formula, case, theory, remark, energy relative to the wurtzite phase [meV per formula unit]
"AlN:B (16.7 cat%), layered hexagonal structure with the layers fixed flat", "fully relaxed Al40B8N48 supercell, one special quasi-random structure", HSE06 on r2SCAN+rVV10 geometries, not checked against measurements, 299.1